monoclinic InGaZnO4 (space group P2/m, No. 10), sulfur atom occupying an oxygen lattice site, Ga and Zn ordered in rows, charge +3, spin 1/2, on the O site with 3 In and 1 Zn at a mean 2.12 Å, about C1 symmetry by DD-PBE0 on HSE06 geometries (remark: this charge is never the stable one) => net spin on all the Ga atoms 0.00 electrons, net spin on all the In atoms 0.01 electrons, net spin on all the O atoms 0.46 electrons, net spin on all the S atoms 0.48 electrons, net spin on all the Zn atoms 0.04 electrons